Within r2SCAN on HSE06 geometries, the Hᵢ defect in rutile (O₂Ti) (charge 0, spin 1/2, about C1 symmetry, nucleus: Ti with 6 O at 1.91 to 2.00 Å, 3.5 Å from the atom with the most spin) (remark: hardly checked against measurements for such a metal; the orbital term is left out, and may be large; in a test radical the isotropic part was over 25% off the all-electron value) is found to have an axial component of the ⁴⁷Ti hyperfine tensor, (A∥ − a_iso)/2 of -0.56 MHz.